Calculated properties

According to PBEsol, ordered Rb0.5K0.5LiSe (space group P4mm) ((110) biaxial strain, ε∥ = +3%, ε⊥ = 0) has a lowest ω_opt(Γ) (< 0 if imaginary) of 68.71 cm⁻¹, an average high-frequency dielectric constant of 4.123 and a directionally averaged long-wavelength refractive index of 2.030.

At the r²SCAN+D3(BJ) level, the strontium bismuth selenide Sr3Bi2Se6 (space group R-3m) (ε_[1-100] = -1.5%, uniaxial) shows a lowest ω_opt(Γ) (< 0 if imaginary) of 22.81 cm⁻¹.

At the PBEsol level, Ti2W2CN3 (space group Pmm2) shows a lowest ω_opt(Γ) (< 0 if imaginary) of 123.4 cm⁻¹, a total EPC strength λ of 0.400 and an electron mean free path at 300 K of 4.679 nm.

According to HSE06, Ga2BAlN3P (space group Pm) has a lowest ω_opt(Γ) (< 0 if imaginary) of 152.7 cm⁻¹.

According to PBEsol, the yttrium scandium aluminum nitride Y2Sc2AlN5 (space group R3m) has a lowest ω_opt(Γ) (< 0 if imaginary) of 103.5 cm⁻¹.

According to PBEsol, the magnesium lead sulfide Mg2PbS3 (space group P-3m1) has a lowest ω_opt(Γ) (< 0 if imaginary) of 74.45 cm⁻¹.

According to PET-OMat-S (machine-learned potential), FeCu2Ga4 intermetallic (space group I4/mmm) has a lowest ω_opt(Γ) (< 0 if imaginary) of 62.31 cm⁻¹.

According to SevenNet-l3i5 (machine-learned potential), Eu2O2Se (space group P-3m1) (ε_[11-20] = -3%, uniaxial) has a lowest ω_opt(Γ) (< 0 if imaginary) of 88.54 cm⁻¹.

According to PET-OMat-S (machine-learned potential), the calcium cobalt manganese germanide CaCoMnGe2 (space group I-4m2) (+0.5% biaxial strain parallel to (001)) has a lowest ω_opt(Γ) (< 0 if imaginary) of 106.1 cm⁻¹.

According to r²SCAN+rVV10, GaSb3Se4Te2 (space group R3m) ((0001) biaxial strain, ε∥ = +1.6%, ε⊥ = 0) has a lowest ω_opt(Γ) (< 0 if imaginary) of -31.81 cm⁻¹.

According to PBEsol, ordered Ga0.8Al0.2N (space group I-4m2) (8 GPa) has a lowest ω_opt(Γ) (< 0 if imaginary) of 130.6 cm⁻¹, an average κL at 300 K of 130.9 W/(m·K), a lattice thermal conductivity perpendicular to the c axis at 300 K of 150.0 W/(m·K) and a directionally averaged lattice thermal conductivity at 300 K without isotope scattering of 148.0 W/(m·K).

According to PET-OMat-S+D3(BJ) (machine-learned potential), ZnIn2S2Se2 (space group P1) (at 4 GPa) has a lowest ω_opt(Γ) (< 0 if imaginary) of 70.70 cm⁻¹.

According to HSE06, CN (space group Pnnm) (ε_[010] = +1%, uniaxial) has a lowest ω_opt(Γ) (< 0 if imaginary) of 303.9 cm⁻¹.

At the PET-OMAD-S+D3(BJ) (machine-learned potential) level, the potassium sodium indium chloride KNa2InCl6 (space group R-3) shows a lowest ω_opt(Γ) (< 0 if imaginary) of 61.00 cm⁻¹.

At the r2SCAN level, the cobalt carbide Co2C (space group Pnnm) (ε_[100] = -1.2%, uniaxial) shows a lowest ω_opt(Γ) (< 0 if imaginary) of 139.6 cm⁻¹.

At the PET-OMat-S (machine-learned potential) level, the yttrium iron zinc carbide Y2FeZnC (space group P4/mmm) (ε_[110] = +1.2%, uniaxial) shows a lowest ω_opt(Γ) (< 0 if imaginary) of 46.78 cm⁻¹.

According to r2SCAN, PtGe4S2Se3 (space group R3m) has a lowest ω_opt(Γ) (< 0 if imaginary) of -80.44 cm⁻¹.

According to LDA, 3C-AlN (+1.2% [001]/[110] shear strain) has a lowest ω_opt(Γ) (< 0 if imaginary) of 660.5 cm⁻¹.

At the r²SCAN+D3(BJ) level, P2Se (space group P21/m) shows a lowest ω_opt(Γ) (< 0 if imaginary) of 81.12 cm⁻¹.

At the PBEsol level, the strontium lead oxide SrPb3O4 (space group I4mm) (remark: doubtful: it relaxed to a cell whose proportions differ from the given one's by over 8%) shows a lowest ω_opt(Γ) (< 0 if imaginary) of 54.39 cm⁻¹.

According to r2SCAN, FeCd2Ag intermetallic (space group P4/mmm) ((001) biaxial strain, ε∥ = +3%, ε⊥ = 0) has a lowest ω_opt(Γ) (< 0 if imaginary) of 63.09 cm⁻¹.

According to r2SCAN, MgCd2PClI2 (space group Pm) has a lowest ω_opt(Γ) (< 0 if imaginary) of 27.97 cm⁻¹, an average high-frequency dielectric constant of 4.413 and a directionally averaged long-wavelength refractive index of 2.101.

According to PBEsol, V2W intermetallic (space group I4/mmm) has a lowest ω_opt(Γ) (< 0 if imaginary) of 210.5 cm⁻¹, an e-ph resistivity at 300 K (I ∥ ab) of 12.06 μΩ·cm, a phonon-limited electrical resistivity ρc at 300 K of 15.72 μΩ·cm, a total EPC strength λ of 0.739 and an electron mean free path at 300 K of 4.407 nm.

According to PBEsol, wurtzite ZnS (space group P63mc) (+2.25% [0001]/[11-20] shear strain) has a lowest ω_opt(Γ) (< 0 if imaginary) of 69.07 cm⁻¹, an average κL at 300 K of 39.65 W/(m·K), a lattice thermal conductivity perpendicular to the c axis at 300 K of 39.07 W/(m·K), a lattice thermal conductivity κL along c at 300 K of 40.82 W/(m·K) and a directionally averaged lattice thermal conductivity at 300 K without isotope scattering of 44.91 W/(m·K). In the lab, unstrained ZnS (phase not stated) shows a thermal conductivity of 27 W/(m K) (polycrystal, CVD, multispectral grade). In the lab, unstrained ZnS (wurtzite, P63mc) shows a thermal conductivity of 27 W/(m K) (in the basal plane). In the lab, unstrained ZnS (zincblende, F-43m) shows a thermal conductivity of 0.26 W/(cm K) (300 K).

At the HSE06 level, BaAuMg2Si (space group I4mm) shows a lowest ω_opt(Γ) (< 0 if imaginary) of 82.46 cm⁻¹.

At the r2SCAN level, InAl5As3P3 (space group P3m1) shows a lowest ω_opt(Γ) (< 0 if imaginary) of 40.71 cm⁻¹.

According to PBEsol, the scandium zirconium nitride ScZr3N (space group Pm-3m) has a lowest ω_opt(Γ) (< 0 if imaginary) of 148.7 cm⁻¹.

According to r2SCAN, the magnesium niobium oxide Mg3Nb2O8 (space group C2/m) (ε_[001] = -1.5%, uniaxial) has a lowest ω_opt(Γ) (< 0 if imaginary) of 124.8 cm⁻¹.

According to PBEsol, MgTiPd2 (space group Fm-3m) has a lowest ω_opt(Γ) (< 0 if imaginary) of 101.8 cm⁻¹.

At the r2SCAN level, SrCuSeF (space group P4/nmm) (ε_[110] = +1%, uniaxial) shows a lowest ω_opt(Γ) (< 0 if imaginary) of 37.40 cm⁻¹.

According to PBEsol, ordered Hg0.25Zn0.75Se0.5Te0.5 (space group P3m1) (+3% strain along the [11-20] axis, no transverse cell relaxation) has a lowest ω_opt(Γ) (< 0 if imaginary) of 22.66 cm⁻¹.

According to HSE06, Rh2In3 (space group P-3m1) (-1.6% uniaxial strain along [0001]) has a lowest ω_opt(Γ) (< 0 if imaginary) of 104.9 cm⁻¹.